Formula  Symmetry  System  Theory  Remark  Thermal conductivity (lattice part, 200 K) [W/mK]  Thermal conductivity (lattice part, 400 K) [W/mK]  Thermal conductivity (lattice part, 600 K) [W/mK]
3C-SiC  -  yttrium dopant on a silicon site, q = +1, S = 2/2, without phonon–carrier scattering, n_def = 1×10²⁰ cm⁻³  PBEsol (partly with r2SCAN force constants) + T-matrix and Boltzmann transport  the same calculation in r2SCAN missed its lab check on dopants that give free carriers; the defect's scattering is probably a little low; leaves out scattering by the defect's spin or reorientation; may not be converged in the phonon mesh; from a small supercell, whose images affect the defect strongly  192  130  98.2
ZnInGaO4  R3m  gadolinium dopant on an indium site, direction-averaged, ordered cell, neutral charge state, n_def = 1×10^20 cm^-3  HSE06 (partly with r2SCAN force constants) + T-matrix and Boltzmann transport  the same calculation in r2SCAN missed its lab check; the real, disordered material conducts heat much less well  37.1  15.9  10.2
AlSb  -  hafnium dopant on an aluminum site, 1E20 defects/cc, defect charge +1, free-carrier scattering off  r2SCAN + T-matrix and Boltzmann transport  this method missed its lab check on dopants that give free carriers; the defect's scattering is probably a little low  26.0  16.4  12.1
Si  -  selenium substitutional, defect conc. 1E20/cm³, charge 0  HSE06 (partly with r2SCAN force constants) + T-matrix and Boltzmann transport  the same calculation in r2SCAN missed its lab check; rough, as its electronic state depends on the k-points; the force constants are rough  98.5  56.0  40.4